Q: What does HISS+SOC give for the SnPb3Se4(010) surface (space group C2/m, monoclinic) (4.3 Å slab)?
A: The E_vac − E_CBM is 3.53 eV.

Q: What does mBEEF give for Y substituting for La in LaIrAl6 (space group P4/mmm) (1 in 4)?
A: The average DOS within approximately ±0.4 eV of the Fermi level is 0.298 states/eV per atom.

In the lab, Cu2PrGe2 (I4/mmm) shows an ordered moment of 2.53 μB (for Pr).
Q: What does r²SCAN give for Cu2PrGe2 (space group I4/mmm, tetragonal)?
A: The average DOS within approximately ±0.2 eV of the Fermi level is 0.453 states/eV per atom, the spin polarization P close to the Fermi level is 33.05 % and the max. atomic spin moment ms is 1.999 Bohr magnetons.

Task: estimate the GGA-PBEsol result for CdFrP (space group P4/nmm, tetragonal).
Answer: atomic volume 30.0 Å³/atom

Task: estimate the r²SCAN result for Al12RuFe3 (space group Amm2, orthorhombic).
Answer: median optical transition energy E_med 2.882 eV and energy of mixing ΔE_mix (reference states: FeAl3 and RuAl3, both in space group P42/mnm) 4.406 meV per atom

Q: What does PET-OMAD-S (machine-learned potential) give for LaAsP (space group P2_1/c, monoclinic)?
A: The formation energy per atom is -1.04 eV/atom.

Task: estimate the HSE result for Te at the Br position in RbBrCl2 (space group P6_3/mmc, hexagonal) (substituted fraction x = 1/8) (remark: doubtful).
Answer: theoretical largest energy gap near the Fermi level 1.327 eV

Q: What does HSE06+D3(BJ) give for a neutral Te vacancy (site 2 of 2) in Pt3S2Se2Te2 (space group Cm, monoclinic) (vs. pure elements, 36 atoms/cell) (remark: doubtful: it includes the strain energy of another functional's geometry)?
A: The formation energy E_f is 2.78 eV.